Within DD-PBE0 on HSE06 geometries, a defect pair of a C-on-N substitution and a Zr-on-Al substitution in AlN (charge -1, spin 1/2, about Cs symmetry, nucleus: Al with 4 N at 1.84 to 1.90 Å, 3.22 Å from the atom with the most spin, mean of 2 alike) is found to have a quadrupole coupling eQVzz/h of ²⁷Al of -2.85 MHz and a net spin on the atom (in its Voronoi cell) of 0.011 electrons.